First-principles data

| formula | case | functional | remark | energy of substitutional H relative to the lowest-energy H configuration there [eV] | interstitial hydrogen energy relative to the most stable hydrogen state there [eV] |
|---|---|---|---|---|---|
| H diffusing along a symmetric Σ5 (210)[001] tilt boundary in BCC molybdenum | - | RPBE | the same calculation in r2SCAN missed its lab check | 0.52 | 0.00 |
| H diffusion along the coincidence interface of Ru(0001) with Ta-terminated WC-type TaN(0001) | matched at 16:13 surface cells, rotated by 13.9°, TaN strained by 2.2% and 2.2% | RPBE | the same calculation in r2SCAN missed its lab check; an idealized interface | 1.35 | 0.00 |